a proton bound to N at the 180° domain wall on (21-30) in wurtzite AlN (an IDB* with a kink every 2½ cells, whose step moves those kinks, charge +1, one defect per 123 Å² of wall) was studied in HSE06 on r2SCAN+rVV10 geometries (remark: not checked against measurements; uncorrected for its images' field, which can attract the wall), where its binding energy of the defect to the domain wall, positive for attraction equals 0.541 eV and its magnitude of the defect energy difference between the two domains equals 0.000 eV.
Within hybrid DFT (HSE06), the Sc_Si–Cl_C center in 4H-silicon carbide (4H polytype, charge -1, spin 1/2, on the hexagonal site of C and the quasi-cubic site of Si, about C1 symmetry, nucleus: C with 4 Si at 1.88 to 1.89 Å, 4.38 Å from the atom with the most spin) is found to have a ¹³C Fermi contact term a of 23.7 MHz, an anisotropic ¹³C HFC A_aniso (A∥ = A_iso + 2A_aniso) of 1.41 MHz, a Voronoi spin population of the atom of 0.015 electrons, a PAW-sphere s spin population of the atom of 0.003 electrons and a p-projected spin magnetization within the atom's PAW sphere of 0.007 electrons.
the gas-phase abstraction pathway from YCl3 + CH3 to YCl2 + CH3Cl was studied in ωB97X-D3(BJ), where its internuclear separation of the reacting Y–Cl bond in the first reactant equals 2.43 Å, its first-reactant Mayer bond order for the Y–Cl bond that undergoes reaction equals 1.02 and its Hirshfeld charge q_Y in reactant 1 equals 0.87 e.
Within r2SCAN+rVV10//rev-vdW-DF2, the CN adsorbate on Rh(100) (remark: the same calculation in rev-vdW-DF2 missed its lab check) is found to have a formation energy E_f with respect to gaseous CH4, NH3 and H2 of 1.53 eV.
An O atom (bonded to 2 Si at 1.59 to 1.67 Å with an angle of 139°; 3.5 Å from the defect's centre; 0.8 Å into the amorphous SiO2 from the Si/SiO2 interface at the channel's lower face) at a Si dangling bond (backed by three Si) (charge -1; 0.4 Å into the Si from the Si/SiO2 interface at the channel's lower face) in a stack of ZrO2 on SiO2/Si(001) was studied in HSE06 ΔSCF (remark: atoms' shifts narrowly missed their lab check; one small model of the interface), where its O 1s core-level shift relative to the mean binding energy inside the defect-free amorphous SiO2 on the channel's upper face equals -1.21 eV.
A Sb atom (in C4H12N2Sb; bonded to 2 N, and to O of the surface) of the adsorbed product of the step O-H* + Sb(NMe2)3 → O-Sb(NMe2)2* + HNMe2 on hydroxyl-covered monoclinic HfO2(-111) with OH densities of 2.3 nm⁻² (terminal) and 2.3 nm⁻² (bridging) (adsorption density 0.76 nm⁻²) was studied in HSE06 ΔSCF on r2SCAN+rVV10 geometries (remark: not checked against measurements; the product may have lower forms; less sure, as electrons probably drifted into a level that the hole pulls down), where its core-level Sb 3d5/2 binding-energy shift (relative to Sb bonded to 3 N in gaseous Sb(NMe2)3) equals 0.60 eV.
Within r2SCAN+rVV10, the etch step CH3F(g) → CH3 (near the surface, with no covalent bond to it) + F (on 2 Mo) (CH3F breaking its C-F bond) on MoS2 monolayer missing one top S in every 16 (1.40 nm² slab model) is found to have a zero-point contribution to the activation barrier measured from the adsorbed reactant of -0.09 eV, a ZPE correction to the transition-state energy relative to the separated reactants of -0.07 eV, a zero-point vibrational energy (ZPVE) correction to the pre-reaction adsorption energy of 0.01 eV and a ZPE correction to the reaction energy (separated reactants → product) of -0.14 eV.
Within hybrid DFT (HSE06), the Ti_Mg–B_Mg center in rock-salt magnesia (charge +2, spin 1/2, about C1 symmetry, nucleus: O with 1 Ti at 2.01 Å and 4 Mg at 2.02 to 2.11 Å, 2.01 Å from the atom with the most spin) is found to have a ¹⁷O isotropic hyperfine coupling constant of 2.29 MHz, an anisotropic part b of the ¹⁷O hyperfine interaction (A∥ = a_iso + 2b) of -3.38 MHz, a nuclear quadrupole coupling constant of ¹⁷O of -1.02 MHz, an asymmetry of the EFG tensor of 0.88, a Voronoi spin population of the atom of 0.019 electrons and a p-projected spin magnetization within the atom's PAW sphere of 0.004 electrons.